| Formula | System | Theory | Remark | Mean internuclear distance r of the bonds taking part in the stretch [Å] |
|---|---|---|---|---|
| α-cristobalite SiO2(101) surface with 4.9 single silanol groups per nm² | band of the O-H stretch of weakly hydrogen-bonded OH bonded to Si (the lower in wavenumber of 2 such; 2 modes per cell) at the reacting site before the step O-H* + SiPh(OMe)3 → O-SiPh(OMe)2* + MeOH, slab model with a cell area of 1.6 nm² | rev-vdW-DF2 | - | 0.981 |
| bare (0001)-oriented Ru | band of the symmetric C-H stretch of CH3 bonded to Al and Ru (one mode per cell) at the reacting site after the step AlMe3 → AlMe2* + Me*, slab model with a cell area of 1.0 nm² | rev-vdW-DF2 | the product may have lower forms | 1.110 |
| β-Si3N4(0001) with 6.0 NH2 and 6.0 NH per nm² | band of the Si-N stretch of NH bonded to Hf and Si (one mode per cell) at the reacting site before the step N-Hf(NH2)(NEtMe)2* + NH3 → N-Hf(NH2)2(NEtMe)* + HNEtMe (earlier: Hf(NEtMe)4 binds at N-H and loses NEtMe as HNEtMe, then NH3 replaces the grafted group's NEtMe with NH2, releasing HNEtMe), 1.5 nm² cell | rev-vdW-DF2 | - | 1.716 |
| hydroxylated m-HfO2(001) with 7.6 bridging OH/nm² | band of the O-H stretch of OH bonded to two Hf and Mo (one mode per cell) at the reacting site before the step O-H* + O-MoO2Cl* → (O)2MoO2* + HCl (earlier: MoO2Cl2 binds at O-H and loses Cl as HCl), slab model with a cell area of 1.1 nm² | DFT-PBEsol | - | 0.977 |